Calculations on AlZr₄Si in I422, #97 with RPBE (remark: −1.35 eV and −1.67 eV on other faces) yield a RPBE E_ad(NH₂) of -1.25 eV.